Hf<sub>2</sub>O<sub>8</sub>SiSn (P-1, no. 2) was studied in PBE (remark: doubtful: it includes the strain energy of another functional's geometry), where its HfSiO<sub>4</sub>–HfSnO<sub>4</sub> mixing energy (P21/c endmembers as reference) equals 26.26 meV/atom.